Computed values

Within r2SCAN, tetragonal CaCoSi [P4/nmm, tetragonal] is found to have a largest atom-resolved magnetic moment of 0.88 μ_B, a saturation magnetization of 0.00 T, a magnitude of the spin polarisation of the Fermi-level density of states of 0.0 % and a min(E_non-FM) − E_FM of -24 meV per magnetic atom.